DFT results

Within DFT-LDA, D03 Fe<sub>3</sub>Al (+2% (001) biaxial strain) (remark: doubtful: the run may have ended in a false, metastable or unconverged electronic or spin state) is found to have a magnetization M of 0.87 Bohr magnetons per atom. As measured, unstrained Fe3Al (Fm-3m) has a saturation moment per atom of 1.3 μB.

W<sub>2</sub>TaVC<sub>2</sub> (space group Cm, #8) was studied in GGA-PBEsol (remark: without LO-TO splitting), where its highest phonon wavenumber at q = 0 (without LO–TO splitting) equals 759 cm^-1.